* Sc3GaO [Pm-3m, #221]: PET-OMat-S (machine-learned potential) bulk modulus 100 GPa